DFT results

Task: estimate the r²SCAN result for O segregant at the Σ3 (112)[1-10] STGB in bcc W (one solute atom per 0.74 nm²) (remark: not checked against measurements).
Answer: free surface segregation energy E<sub>seg</sub> (bulk W interstitial reference, most stable site on either fracture surface, exothermic negative) -5.46 eV